Simulation summary

* elementary step Al(N(CH3)2)2* + IrCl(CO)3* → Al(N(CH3)2)2Cl* + Ir(CO)3* on IrAl(110) with mixed Al/Ir termination: RPBE//rev-vdW-DF2 (remark: a lower path, on which other bonds change too, may exist; only an estimate, as no saddle converged) E_a relative to separately adsorbed reactants 0.35 eV
* gas-phase ligand-exchange reaction Zn(C2H5)2 + BH3 → ZnH(C2H5) + BH2CH2CH3: ωB97X-D3(BJ) d(Zn–H) of the new bond in the first product 1.54 Å, Mayer bond order of the first product's new zinc–hydrogen bond 0.94, Hirshfeld partial charge on the Zn atom of the first product 0.41 e, interatomic distance R(B-C) of the newly created bond in the second product 1.56 Å, Mayer bond order of the second product's new boron–carbon bond 1.10, q(B) (Hirshfeld, second product) 0.17 e
* Mo(NH2)Cl2 adsorbed on Mo/N-terminated β-Mo2N(001): optB88-vdW//rev-vdW-DF2 (remark: the same calculation in rev-vdW-DF2 missed its lab check; some starts fell apart, so it may be short-lived) energy of formation from Mo(s), HCl(g), NH3(g) and H2(g) -4.10 eV
* unmodified WO3(001) in the monoclinic phase, ordered monolayer of the phosphonic acid C12H27O3P (R-PO(OH)2 → RPO3H* + H*, R = dodecyl, H* on a surface anion), 1-molecule cell, 1.84 molecules/nm²: rev-vdW-DF2 (remark: this kind of calculation missed its lab check; such tilts were far too large; protons moved, so the layer isn't quite the equation's product) tilt angle of the tails relative to the surface normal 70 deg
* acetone adsorbed on hydroxylated monoclinic HfO2(-111), with 2.3 terminal OH and 2.3 bridging OH per nm², adsorbed without dissociation, 0.76/nm²: ωB97M-V//r²SCAN+rVV10 (remark: not checked against measurements; a bond of the surface opens) adsorption energy E_ads (negative = exothermic) -1.36 eV
* first intermediate in the aqueous cleavage of the Si-Si bond of Si(SiH3)2(OH)-SiH3 (a cluster model of silicon) by HF, 1 further explicit water, etchant at 1 mol/L, associative path; at this point: adduct: B3LYP-D4/C-PCM Si–Si distance to the leaving group 2.436 Å, new-bond length d(Si–F) 1.758 Å, angle between the newly formed bond and the leaving-group bond 169 deg
* the aqueous cleavage of the Al-F bond of [AlF(H2O)4-F]⁺ by F⁻, 3 further explicit waters, etchant at 1 mol/L, a path on which the metal first binds the new group: DLPNO-CCSD(T)/CBS//B3LYP-D4 plus ωB97M-V/SMD solvation (remark: this method missed its lab check) Gibbs free energy of association of the separated reactants into the reactant complex at 25 °C -6.9 kJ/mol, G_rel of the 1st TS (forming Al–F bond, 25 °C, zero at separated reactants) 30.9 kJ/mol, Gibbs energy with respect to the infinitely separated reactants of the intermediate with the bond intact and a new group other than water coordinated to the metal at 25 °C -37.7 kJ/mol, Gibbs energy of the Al–F cleavage transition state (TS2) at 25 °C measured from the reactants at infinite separation 30.5 kJ/mol, product-complex free energy at 25 °C, referenced to the free reactants -8.6 kJ/mol
* clean NiAl(110) surface, Cl atom (bonded to Si; one of 2 alike) of intact adsorbed SiCl2, areal coverage of 1.08 per square nanometer: PBEsol ΔSCF on r²SCAN+rVV10 geometries (remark: not checked against measurements) Cl 2p3/2 binding energy shift relative to Cl bonded to Si in gas-phase SiCl2 (work function of the adsorbate-free surface added) -2.39 eV
* process NOI(g) + e⁻ → NO(g) + I⁺(g) + 2e⁻: B2GP-PLYP-D3(BJ)//ωB97X-D3(BJ) (remark: not checked against measurements) thermodynamic threshold (T = 0 K) 10.82 eV
* Mo(N(CH3)2)2 adsorbed on Si-terminated tetragonal MoSi2(112) precovered with 14.5 Si per nm², surface cell area 1.65 nm²: rev-vdW-DF2 (remark: the surface itself rearranges; the search may have missed a lower arrangement of the layer) net QTAIM charge on the adsorbate -0.94 e, change in surface work function after adsorption -0.93 eV, highest unscaled harmonic adsorbate frequency ω_max 3025 cm-1
* exit-channel complex of the gas-phase ReF6 + SiH3 → ReF5 + SiH3F abstraction, spin triplet: ωB97X-D3(BJ) Re–F distance (bond broken in the reaction) 2.17 Å, Re–F Mayer BO (bond cleaved in the reaction) 0.26, silicon–fluorine distance for the bond that the reaction forms 1.68 Å, silicon-fluorine bond order from Mayer analysis for the bond that the reaction forms 0.79
* three-pulse thermal ALD process for Mo3Si with MoOCl4 first, SiCl4 second and H2 third on Si-terminated Mo3Si(110), doses: 10 Pa for 2 s then 100 Pa for 10 s then 100 Pa for 10 s, with 5 s purges: a mean-field microkinetic model on r²SCAN+rVV10//rev-vdW-DF2 (worse than guessing on published processes) (remark: this model missed its lab check; saturation is unsure, as dense layers rebuild the surface; etching; that may be false, as this functional puts deposition too far uphill; the amount may depend on the film's assumed reach; the cycles swing, perhaps falsely, and their mean is taken) net growth per cycle (GPC) of Mo at 400 °C -1.2 atoms/nm², net growth per cycle (GPC) of Si at 400 °C -0.41 atoms/nm²